Simulation summary

In8Al (No. 139); GGA-PBEsol; bulk modulus 46 GPa
Ni4Pd3In3 (No. 10), on the lattice of Ni4Cu3In3; r²SCAN; bulk modulus 179 GPa
Ba4As2S (Fd-3m); GGA-PBEsol; bulk modulus 29 GPa
LiNbO3 (R3m); GGA-PBEsol; bulk modulus 140 GPa [measured: LiNbO3 (R3c): bulk modulus = 112 GPa]